- Ba2RhTaO6 [Fm-3m]: r2SCAN shifted to the HSE06 gap onset of direct absorption at 10 per μm 4.39 eV, direct absorption at 589 nm 0.00 per μm, efficiency of an ideal solar cell 0.5 μm thick by direct absorption 1.9 %